Al(CH3)3 adsorbed on Al-terminated θ-CuAl2(001) precovered with 2.2 dmap per nm², 1.83 nm² cell, dmap: 1-dimethylamino-2-propoxide by rev-vdW-DF2 (remark: this method missed its lab check on clean surfaces; the surface itself rearranges) -> ΔE_ads (negative for stable adsorption) -1.13 eV
AlCl3 on hydroxylated wurtzite-phase ZnO(0001) carrying 5.6 μ-OH groups per nm², undissociated, 0.92 molecules/nm² by rev-vdW-DF2//r2SCAN+rVV10 (remark: not checked against measurements; partly dissociated, with a bond stretched by over 18%; the slab has an unscreened polarization field; counts from the monomer, though the vapour can be largely dimers; at best metastable, as a reacted form is lower in r2SCAN+rVV10; a bond of the surface opens) -> binding energy to the surface (negative if bound) -3.51 eV
SiH2Cl2 on Mo(321) by r2SCAN+rVV10//rev-vdW-DF2 (remark: the same calculation in rev-vdW-DF2 missed its lab check; some starts fell apart, so it may be short-lived) -> ΔE_ads (negative for stable adsorption) -0.97 eV, formation energy (gas-phase references: HCl, SiH4, H2) -2.63 eV
TaF5 on Si-terminated TaSi2(10-12) by optB88-vdW//rev-vdW-DF2 (remark: the same calculation in rev-vdW-DF2 missed its lab check) -> ΔE_ads (negative for stable adsorption) -0.85 eV, formation energy relative to Ta(s), HF(g) and H2(g) -6.58 eV